Computed values

Task: estimate the optB88-vdW//rev-vdW-DF2 result for the reaction Ti(NH2)CpCl2* + H* → Ti(NH2)CpCl* + HCl* on N/Ti-terminated TiN(100) (remark: the same calculation in rev-vdW-DF2 missed its lab check; only an estimate, as no saddle converged; a reactant or product has no intact minimum).
Answer: activation barrier with respect to the separately adsorbed reactants 2.70 eV

Task: estimate the rev-vdW-DF2 result for the conversion of adsorbed MoF₆ and adsorbed SiCl₃ into adsorbed MoF₅ and adsorbed SiCl₃F on Si-terminated Mo₃Si(110) (remark: this method missed its lab check; the saddle is only one stage's, and another may be higher; DFT didn't follow the whole path).
Answer: activation barrier with respect to the separately adsorbed reactants 0.96 eV

Task: estimate the r²SCAN+rVV10//rev-vdW-DF2 result for cyclo[CCH₂CH₂CHCHCH₂CH₂CH](ads) + O(ads) → cyclo[CCH₂CH₂CHCHCHCH₂CH](ads) + OH(ads) on Rh(211) (remark: the same calculation in rev-vdW-DF2 missed its lab check; a lower path, on which other bonds change too, may exist; the slab's lower magnetic state isn't used).
Answer: activation barrier with respect to the separately adsorbed reactants 1.58 eV

Q: What does rev-vdW-DF2 give for the CH₃C(CH₂)O + O → CH₃C(CH)O + OH reaction with all species adsorbed on Ru(0001) (remark: this method missed its lab check)?
A: The activation barrier with respect to the separately adsorbed reactants is 1.30 eV.